crystal & symmetry & system & method & remark & result \\
\hline
Pt(001)/P4mm-BaTiO$_3$(001)/Pt(001) junction in short circuit & - & 17 cation planes thick, ending in BaO, fcc Pt strained to fit the film, abrupt single-domain model, with Pb in place of all the outermost cations at its top interface, polarized toward the top interface & TASK on r2SCAN+rVV10 geometries & the same calculation in HSE06 missed its lab check & Φ$_n$ (P pointing away from the interface) 0.83 eV; Schottky barrier for electrons Φ$_{Bn}$ (P toward the contact) 0.81 eV; hole Schottky barrier height with polarization pointing away from the interface 1.80 eV; hole barrier Φ$_h$ at the interface with positive bound polarization charge 1.82 eV \\
the reaction NiCp(NO)* → Ni(NO)* + (Cp)* on Ni-terminated δ-Ni2Si(100) (axes b < a < c) precovered with 3.8 Cl per nm² & - & 1.05 nm² cell & harmonic transition-state theory on optB88-vdW//rev-vdW-DF2 & the same calculation in rev-vdW-DF2 missed its lab check on clean surfaces' barriers; the layer rearranges into a higher form than its reference, and a lower one may exist; an adsorbate's ring lies on the surface, and has nearly left its metal; the barrier may be too high, as the path starts above the reactants' lowest state; may be too fast, as any rise to the separated fragments isn't counted & 200 °C forward rate constant, log10(k/s⁻¹) 1.2; 300 °C forward rate constant, log10(k/s⁻¹) 3.4; 400 °C forward rate constant, log10(k/s⁻¹) 5.0 \\
gaseous MoCl3(OtBu) & - & name: (tert-butoxo)trichloromolybdenum & binary-encounter-Bethe (BEB) theory on G0W0 levels//ωB97X-D3(BJ) & not checked against measurements & Maxwellian electron-impact ionization rate coefficient at T$_e$ = 2 eV 6.1e-16 m³/s; Maxwellian electron-impact ionization rate coefficient at T$_e$ = 3 eV 5.2e-15 m³/s; Maxwellian electron-impact ionization rate coefficient at T$_e$ = 5 eV 3.6e-14 m³/s; Maxwellian electron-impact ionization rate coefficient at T$_e$ = 10 eV 1.9e-13 m³/s \\
elemental silver (Ag) & Fm-3m & in shear on (111) along [1-10], other stresses relaxed & RPBE & the same calculation in r2SCAN missed its lab check; so low a stress is rough, and there may be a later peak & ideal shear strength τ$_{max}$ (first peak of true stress vs. strain) 1.22 GPa \\